DFT results

According to r2SCAN ΔSCF on r2SCAN+rVV10 geometries, a surface Zn atom (bonded to O and 2 F, and to 2 F of the adsorbate; 2.7 Å below the adsorbate-free surface's top heavy atom) beside reacted WF6 (split into F5W (on O and Zn) and F (on Zn)) on fluorinated hexagonal (wurtzite) ZnO(10-10) with a surface F density of 11.9 nm⁻² (adsorbate coverage of 0.75 per nm²) (remark: its lab check passed, but had no case like this; the surface is metastable, as it has a lower form; other products may be lower) has a XPS chemical shift of Zn 2p3/2 from the substrate component of 1.16 eV, a Zn 2p3/2 XPS shift due to initial-state effects, measured from the substrate's own peak of 0.44 eV and a final-state contribution to the Zn 2p3/2 core-level shift relative to the substrate peak of 0.72 eV.